Computed values

When an O atom (bonded to 3 Ga at 1.84 to 2.08 Å) (the lower in coupling of 2 such) in amorphous InGaO_x (In/Ga = 1/5) (defect-free quenched configuration #8) is calculated with HSE06 on r2SCAN geometries (remark: such values missed their lab check; a learned potential made the glass), the nuclear quadrupole coupling constant C_Q of ¹⁷O is 4.79 MHz.